Formula, Case, Method, Remark, Core-level O 1s binding-energy shift (relative to its element's mean in the defect-free film) [eV]
non-crystalline InGaZnO4, "O atom (of a hydroxyl; neighbours Ga at 1.84 Å (which has 4 O), In at 2.13 Å (5 O); H at 1.055 Å; 1.05 Å from the defect) at an O vacancy holding two H (charge +2; as one H on metal and a hydroxyl; the missing O was bonded to 3 In; nearest metals In at 2.0 Å, In at 2.1 Å, In at 2.3 Å, Zn at 3.1 Å and In at 3.2 Å)", LAK ΔSCF on r²SCAN geometries, "a learned potential made the glass; without the cell's charged background, about 0.2 eV higher per unit of positive charge", 1.25